Computed values

At the PBE level, MnVS₄ in Cmmm (remark: doubtful) shows a DOS within ~0.2 eV of EF of 0.670 states/eV per atom, a spin polarisation near the Fermi level of -28.35 % and a maximum site-projected spin moment of 2.365 Bohr magnetons. At the PBE level, NbZrTiO6 in P3m1 shows a DOS within ~0.2 eV of EF of 0.496 states/eV per atom, a spin polarisation near the Fermi level of 99.31 % and a maximum site-projected spin moment of 0.503 Bohr magnetons.